DFT results

With optB88-vdW//rev-vdW-DF2, we obtain for the reaction Mo((CH3)3CN)2(N(CH3)2)2* → Mo((CH3)3CN)(N(CH3)2)2* + (CH3)3CN* on Mo(110) precovered with 2.3 (CH3)3CN per nm² (1.75 nm² cell) (remark: the same calculation in rev-vdW-DF2 missed its lab check on clean surfaces' barriers) an activation energy from the adsorbed reactant of 0.78 eV, an apparent activation energy relative to the gas-phase reactant of -0.94 eV and a transition-state destabilisation relative to the clean surface, both energies referenced to the gas (positive = less stable) of 3.30 eV.
With ωB97M-V//ωB97X-D3(BJ), we obtain for the gas-phase reaction SnH(OH)3⁻ → SnH(OH)2⁻ + OH (remark: not checked against measurements) a 0 K dissociation energy of 2.10 eV.
Calculations on the reaction Hf(NMe2)4 → Hf(NMe2)3* + NMe2* (Hf(NMe2)4 = tetrakis(dimethylamido)hafnium) at a full inhibitor layer of (dimethylamino)trimethylsilane (bound by SiMe3(NMe2) → SiC4H12N* + CH3*; 0.9 per nm²) on clean a-Al2O3 surface (1.11 nm² cell) with r2SCAN+rVV10 (remark: an unconfirmed saddle; one patch of a glass that a learned potential made) yield a TS bond length of the reacting Hf–O pair of 2.13 Å, a TS bond length of the reacting N–Al pair of 1.86 Å, a TS bond length of the reacting Hf–N pair of 3.23 Å and a TS bond length of the reacting O–Al pair of 1.77 Å.
Calculations on a Hf atom (in C11H13Hf; bonded to 11 C, and to O of the surface) of the adsorbed product of the step O-H* + HfCp2Me2 → O-Hf(C5H5)2Me* + CH4 on α-cristobalite SiO2(101) with 4.9 single silanols per nm² (coverage 0.61 per nm²) with r2SCAN ΔSCF on r2SCAN+rVV10 geometries (remark: its lab check passed, but had no case like this; its calibration, in a metal, may not carry over; the product may have lower forms; less sure for a transition metal in a compound) yield a Hf 4f7/2 BE (vs. E_vac of the adsorbate-free surface, one-point calibration to experiment) of 21.50 eV.
Calculations on the reaction Ru(EtCp)2 → C14H17Ru* + H* (by C-H scission; Ru(EtCp)2 = bis(ethylcyclopentadienyl)ruthenium) at a full inhibitor layer of isopropanol (bound by iPrOH → C3H7O* + ½ H2; 3.8 per nm²), less one molecule per cell, on clean Ru(0001) surface (1.57 nm² cell, gas at 10 Pa) with transition-state theory on r2SCAN+rVV10 (remark: not checked against measurements; a lower path may exist; the inhibitors move aside, over an unknown barrier; the top may be a constrained point on the way into the layer; with estimated vibrations) yield an Arrhenius activation energy of the reaction from the adsorbed state at 250 °C of 1.48 eV, a log10 of the prefactor of the reaction from the adsorbed state in s⁻¹ at 250 °C of 13.1, a lg(k/s⁻¹) for the reaction starting from the adsorbed state, 250 °C of -1.2, a log10(k_rev/s⁻¹) at 250 °C of 6.8 and a log10 of the reaction probability at 250 °C of -8.5.
Calculations on initially clean amorphous HfO2 after adsorption of 15.1 HF/nm² (1.20 nm² cell) with HSE06//r2SCAN+rVV10 (remark: a rebuilt layer, which a real surface needn't reach; one patch of a glass that a learned potential made) yield an energy of the highest occupied electronic state in the slab's upper half, with the vacuum level at zero of -8.27 eV and a LUMO level of the upper half of the slab relative to vacuum of -2.64 eV.
Calculations on Cu migration by the vacancy mechanism in TaC (Fm-3m) (on Ta's site, paired with a vacancy of Ta) with r²SCAN yield a QTAIM (Bader) net atomic charge of Cu at the saddle point of 0.50 e, a Cu magnetic moment at the saddle point of 0.0 μB, a V_rel (saddle point) of 4.5 Å³ and a closest Cu-C contact in the saddle-point configuration of 1.96 Å.
Calculations on the gas-phase ion-pair formation e⁻ + IrCl3Br → IrCl2Br⁺ + Cl⁻ + e⁻ with B2GP-PLYP-D3(BJ)//ωB97X-D3(BJ) (remark: not checked against measurements; a ground state's spin is unsure) yield a 0 K thermochemical threshold energy of 7.99 eV.
Calculations on an interstitial Bi impurity in carbon-doped silicon oxide (SiCOH) with 2 CH3 per 3 Si (charge -1, Fermi level at mid-gap, mean over cells' lowest sites) with PBEsol on r2SCAN geometries (remark: not checked against measurements; the glass is a bond-switching model) yield an E_sol (ref. bulk Bi) of 4.05 eV and a solution energy relative to an isolated Bi atom of 1.14 eV.
With optB88-vdW//rev-vdW-DF2, we obtain for SiH2I adsorbed on Si-terminated ZrSi2(021) (axes c < a < b) (remark: the same calculation in rev-vdW-DF2 missed its lab check) a formation energy relative to SiH4(g), HI(g) and H2(g) of -1.93 eV.
Calculations on an isolated pair of neutral Ar atoms (lowest electronic state found, relative to the separate atoms) with scalar-relativistic r2SCAN (remark: this method missed its lab check on noble gases' repulsion below 80 eV) yield a potential energy of interaction with the atoms 2.8 Å apart of 0.239 eV, a potential energy of interaction with the atoms 3 Å apart of 0.099 eV and a potential energy of interaction with the atoms 3.25 Å apart of 0.025 eV.
With LAK on r2SCAN geometries, we obtain for a Zn atom (neighbours O at 1.95, 1.96 and 1.97 Å; H at 1.75 and 1.85 Å; nearest metal Zn at 3.01 Å; 1.75 Å from the defect) at an O vacancy holding two H (charge +1; as two H on metals; the missing O was bonded to 4 Zn; nearest metals Zn at 1.8 Å, Zn at 1.9 Å, Zn at 1.9 Å, Zn at 2.1 Å and Ga at 3.5 Å) in amorphous phase of In-Ga-Zn-O with 5:1:6 cation stoichiometry (remark: a learned potential made the glass; the structure isn't a minimum in HSE06; the isotropic part lacks core polarization; this form is never the stable one in HSE06) an isotropic ⁶⁷Zn hyperfine coupling constant of -47.0 MHz, a ⁶⁷Zn hyperfine principal value (smallest in magnitude) of -30.5 MHz, a principal ⁶⁷Zn hyperfine coupling constant of intermediate magnitude of -53.6 MHz and a principal ⁶⁷Zn hyperfine coupling constant of largest magnitude of -56.8 MHz.
Calculations on Al-doped 3C-SiC (F-43m, 7.6×10²⁰ cm⁻³, 1.56% of Si sites substituted) (periodic array of neutral dopants, at the undoped r2SCAN lattice, no spin-orbit coupling) with LAK on r2SCAN geometries (remark: the same calculation in HSE06 missed its lab check) yield a conductivity effective mass of the undoped host with the same number of holes in the rigid-band model of 0.692 m0 and a ħω_p (unscreened, undoped host in the RBA, equal hole density) of 1.23 eV.
Calculations on N_i in wurtzite GaN (charge +3, atom: N with 1 N at 1.13 Å and 1 Ga at 2.28 Å, part of the defect) with r²SCAN yield a net Bader charge on N in the ground state of -0.08 e.
Calculations on the reaction Al(CH3)3(g) → Al(CH3)2* + CH3* (dissociative adsorption) at two neighbouring atoms of a step's edge (bare C and bare C) on otherwise hydrogen-terminated 4H-SiC(0001) surface with steps one bilayer high (2.62 nm² cell) with RPBE//r2SCAN+rVV10 (remark: r2SCAN+rVV10 missed its lab check on barriers; a barrierless path may exist; a lower path may exist; a spin crossing wasn't calculated; its electronic state is in doubt) yield an activation barrier from the adsorbed state of 1.14 eV, an energy of the transition state above the separated reactants of 1.34 eV, a backward reaction barrier of 3.29 eV and an energetic span δE, max(Ej − Ei) with state j after state i of 1.34 eV.
Calculations on an O atom (bonded to 1 Si at 1.53 Å; 0.0 Å from the defect's centre; 5.4 Å into the amorphous SiO2 from the interface) at an O dangling bond (backed by one Si) (charge -1; 5.5 Å into the amorphous SiO2 from the interface) in a stack of SiO2 on Si0.75Ge0.25(001) strained to Si with r2SCAN ΔSCF on HSE06 geometries (remark: atoms' shifts narrowly missed their lab check; one small model of the interface; the alloy is an ordered stand-in) yield an oxygen 1s binding energy minus its average over the interior of the amorphous SiO2 lacking the defect of -5.37 eV.
Calculations on H3PO4-mediated In–O bond scission in the In2O3 model cluster In(OH)F(H2O)-OIn(OH)2(H2O) in water (3 further explicit waters, etchant at 1 mol/L, a path on which the metal first binds the new group) with LC-ωPBE-D3(BJ)/SMD//B3LYP-D4 (remark: this method missed its lab check; includes the metal's uptake of water; the metal may hold too few waters; forms with a further bridge, which can be much lower, were left out) yield a relative Gibbs energy of the pre-reactive complex (25 °C, separated reactants as zero) of -82.0 kJ mol⁻¹, a ΔG_TS1 relative to the sum of the isolated reactants (In–O bond making, T = 25 °C) of -68.8 kJ mol⁻¹, a Gibbs free energy change from the separated reactants to the bond-intact intermediate bearing a new non-water ligand on the metal center at 25 °C of -110.9 kJ mol⁻¹, a ΔG‡(TS2) with respect to the separated reactants for In–O bond scission at 25 °C of -67.3 kJ mol⁻¹ and a product-complex free energy at 25 °C, referenced to the free reactants of -79.4 kJ mol⁻¹.
With r²SCAN, we obtain for arsenic on a phosphorus site at an antiphase domain boundary lying on (110) in InP (F-43m) (after sliding sideways from the ideal structure, charge 0) (remark: not checked against measurements; the reference site may not be converged) a ΔE_seg (site adjacent to the fault plane, nearest position, negative = segregation favored) of 0.028 eV and a segregation energy at the lowest-energy site near the fault (negative = bound) of 0.017 eV.
With PBEsol, we obtain for a 2-atom Pt cluster on bare WC(0001), ending in W (unreacted with the surface) (remark: the same calculation in r2SCAN+rVV10 missed its lab check) an energy of the heaped or upright form less the flat-lying form of 4.05 eV.
Calculations on a surface Ga atom (bonded to 4 O; 1.6 Å below the surface's top heavy atom; one of 4 alike) of hydroxylated β-Ga2O3(010) (5.8 terminal OH/nm², 5.8 bridging OH/nm²) with HSE06 ΔSCF on r2SCAN+rVV10 geometries (remark: its lab check passed, but had no case like this) yield a Ga 2p3/2 BE shift from the substrate signal of -0.01 eV.
With r2SCAN+rVV10, we obtain for a pseudomorphically strained Re thin film on an adsorbate-free Ta-terminated θ-TaN(0001) substrate (remark: this method missed its lab check on wetting; the slab's magnetism may be an artefact) a layer 1 addition energy per atom, relative to the equilibrium bulk metal (negative: wets) of 0.25 eV, an energy cost per atom of growing monolayer 2 from strain-free bulk metal of -0.02 eV, an energy cost per atom of growing monolayer 3 from strain-free bulk metal of 0.32 eV, an excess surface energy of the monolayer-covered substrate over the bare substrate, bulk-metal reference of 0.53 J m-2 and a −E_ads per atom for the first monolayer, relative to free atoms (positive = bound) of 7.71 eV.
Calculations on the reaction of [In(H2O)6]³⁺ with C2H3N4⁻ in water to give [In(C2H4N4)(OH)(H2O)4]²⁺ and H2O (ligand, in any protonation state: 3-amino-1,2,4-triazole) with ωB97M-V/C-PCM//B3LYP-D4 with no outer waters (remark: the same calculation in ωB97M-V/SMD missed its lab check) yield a base-10 logarithm of the binding constant K at 25 °C of 32.6.
Calculations on a free-standing (001) film of 6 cation layers cut from polar orthorhombic (Pca21) Hf0.5Zr0.5O2 (polar axis c, Hf and Zr in alternate planes, with 1 × (O replaced by 2 Cl) on each face per 26 Å² cell, faces named by its polarization as cut) with r2SCAN+rVV10 (remark: not checked against measurements; the film left that phase as it relaxed, and what it became depends on the search) yield a cation layer 1–2 spacing change vs. bulk (layer 1 at the positive polar face) of -6.5 %, a cation layer 2–3 spacing change vs. bulk (layer 1 at the positive polar face) of 11.8 %, a cation layer 3–4 spacing change vs. bulk (layer 1 at the positive polar face) of -8.6 %, a cation layer 4–5 spacing change vs. bulk (layer 1 at the positive polar face) of 11.9 % and a cation layer 5–6 spacing change vs. bulk (layer 1 at the positive polar face) of -7.8 %.
With r2SCAN+rVV10, we obtain for Ti on Pd(110) in pseudomorphic registry (remark: this method missed its lab check on wetting; the program warned about an electronic state; the slab's magnetism may be an artefact) a layer 1 addition energy per atom, relative to the equilibrium bulk metal (negative: wets) of -1.22 eV, an excess surface energy of the monolayer-covered substrate over the bare substrate, bulk-metal reference of -1.83 J m-2 and a −E_ads per atom for the first monolayer, relative to free atoms (positive = bound) of 6.10 eV.